First-principles data

| crystal | case | theory | remark | result |
|---|---|---|---|---|
| gaseous ZrCl3(O2CH) | name: trichloro(formato)zirconium | binary-encounter-Bethe (BEB) theory on G0W0 levels//ωB97X-D3(BJ) | not checked against measurements | peak electron-impact TICS 18.6 Å²; electron energy E_max at peak ionization cross section 78 eV |
| gaseous ScH(tBu)2 | name: bis(tert-butyl)hydridoscandium | binary-encounter-Bethe (BEB) theory on Hartree-Fock orbitals with an ωB97M-V threshold | not checked against measurements | peak electron-impact TICS 26.0 Å²; electron energy E_max at peak ionization cross section 72 eV |
| gaseous NbCl4(NCO) | name: tetrachloro(isocyanato)niobium | binary-encounter-Bethe (BEB) theory on G0W0 levels//ωB97X-D3(BJ) | not checked against measurements | peak electron-impact TICS 22.2 Å²; electron energy E_max at peak ionization cross section 74 eV |
| gaseous NO | name: nitric oxide | binary-encounter-Bethe (BEB) theory on Hartree-Fock orbitals with an ωB97M-V threshold | this method missed its lab check | peak electron-impact TICS 2.72 Å² |
| gaseous SiMe3Cl | name: chlorotrimethylsilane | binary-encounter-Bethe (BEB) theory on Hartree-Fock orbitals with an ωB97M-V threshold | this method missed its lab check | peak electron-impact TICS 15.0 Å² |
| gaseous Ti(SMe)4 | name: tetrakis(methanethiolato)titanium | binary-encounter-Bethe (BEB) theory on G0W0 levels//ωB97X-D3(BJ) | not checked against measurements | peak electron-impact TICS 33.6 Å²; electron energy E_max at peak ionization cross section 64 eV |
| gaseous GeH2(NH3) | name: amminedihydridogermanium | binary-encounter-Bethe (BEB) theory on Hartree-Fock orbitals with an ωB97M-V threshold | this method missed its lab check | peak electron-impact TICS 8.33 Å² |
| gaseous SiH3(NEtMe) | name: (ethylmethylamino)silane | binary-encounter-Bethe (BEB) theory on G0W0 levels//ωB97X-D3(BJ) | this method missed its lab check | peak electron-impact TICS 15.7 Å² |
| gaseous YBr2(NH2) | name: amidodibromoyttrium | binary-encounter-Bethe (BEB) theory on G0W0 levels//ωB97X-D3(BJ) | not checked against measurements | peak electron-impact TICS 16.3 Å²; electron energy E_max at peak ionization cross section 63 eV |
| gaseous Ru(CO)4(OH2) | name: aquatetracarbonylruthenium | binary-encounter-Bethe (BEB) theory on G0W0 levels//ωB97X-D3(BJ) | not checked against measurements | peak electron-impact TICS 21.0 Å²; electron energy E_max at peak ionization cross section 87 eV |
| gaseous SiFClBr | name: bromochlorofluorosilyl radical | binary-encounter-Bethe (BEB) theory on G0W0 levels//ωB97X-D3(BJ) | this method missed its lab check | peak electron-impact TICS 11.1 Å² |
| gaseous C2F5CH2OH | name: 2,2,3,3,3-pentafluoro-1-propanol | binary-encounter-Bethe (BEB) theory on G0W0 levels//ωB97X-D3(BJ) | this method missed its lab check | peak electron-impact TICS 12.9 Å² |
| gaseous BiMe | name: methylbismuth | binary-encounter-Bethe (BEB) theory on G0W0 levels//ωB97X-D3(BJ) | this method missed its lab check | peak electron-impact TICS 8.90 Å² |
| gaseous BMe2(NHtBu) | name: (tert-butylamino)dimethylborane | binary-encounter-Bethe (BEB) theory on Hartree-Fock orbitals with an ωB97M-V threshold | this method missed its lab check | peak electron-impact TICS 20.3 Å² |
| gaseous Ru(C4H6) | name: (butadiene)ruthenium | binary-encounter-Bethe (BEB) theory on G0W0 levels//ωB97X-D3(BJ) | not checked against measurements | peak electron-impact TICS 20.2 Å²; electron energy E_max at peak ionization cross section 66 eV |
| gaseous C2HF | name: fluoroacetylene | binary-encounter-Bethe (BEB) theory on G0W0 levels//ωB97X-D3(BJ) | this method missed its lab check | peak electron-impact TICS 5.06 Å² |
| gaseous InCl2(NiPr2) | name: dichloro(diisopropylamido)indium | binary-encounter-Bethe (BEB) theory on Hartree-Fock orbitals with an ωB97M-V threshold | this method missed its lab check | peak electron-impact TICS 26.9 Å² |
| gaseous BMe2Ph | name: dimethyl(phenyl)borane | binary-encounter-Bethe (BEB) theory on G0W0 levels//ωB97X-D3(BJ) | this method missed its lab check | peak electron-impact TICS 22.7 Å² |
| gaseous BMe2(SMe) | name: (methanethiolato)dimethylborane | binary-encounter-Bethe (BEB) theory on Hartree-Fock orbitals with an ωB97M-V threshold | this method missed its lab check | peak electron-impact TICS 14.2 Å² |
| gaseous ZnMe(StBu) | name: (tert-butanethiolato)(methyl)zinc | binary-encounter-Bethe (BEB) theory on Hartree-Fock orbitals with an ωB97M-V threshold | this method missed its lab check | peak electron-impact TICS 20.1 Å² |
| gaseous TeCl4 | name: tellurium tetrachloride | binary-encounter-Bethe (BEB) theory on Hartree-Fock orbitals with an ωB97M-V threshold | this method missed its lab check | peak electron-impact TICS 16.1 Å² |
| gaseous ZnMeBr | name: bromo(methyl)zinc | binary-encounter-Bethe (BEB) theory on Hartree-Fock orbitals with an ωB97M-V threshold | this method missed its lab check | peak electron-impact TICS 9.95 Å² |
| gaseous Ge(OEt) | name: ethoxogermanium | binary-encounter-Bethe (BEB) theory on Hartree-Fock orbitals with an ωB97M-V threshold | this method missed its lab check | peak electron-impact TICS 10.5 Å² |
| gaseous PCl2 | name: phosphorus dichloride | binary-encounter-Bethe (BEB) theory on Hartree-Fock orbitals with an ωB97M-V threshold | this method missed its lab check | peak electron-impact TICS 9.44 Å² |
| gaseous Li(O2CH) | name: (formato)lithium | binary-encounter-Bethe (BEB) theory on G0W0 levels//ωB97X-D3(BJ) | this method missed its lab check | peak electron-impact TICS 7.04 Å² |
| gaseous SOBr | name: bromooxosulfur | binary-encounter-Bethe (BEB) theory on Hartree-Fock orbitals with an ωB97M-V threshold | this method missed its lab check | peak electron-impact TICS 7.87 Å² |
| gaseous BaF2 | name: barium difluoride | binary-encounter-Bethe (BEB) theory on Hartree-Fock orbitals with an ωB97M-V threshold | this method missed its lab check; too low, as an outer core shell is left out | peak electron-impact TICS 5.92 Å² |
| gaseous Ga(OEt) | name: ethoxogallium | binary-encounter-Bethe (BEB) theory on G0W0 levels//ωB97X-D3(BJ) | this method missed its lab check | peak electron-impact TICS 11.0 Å² |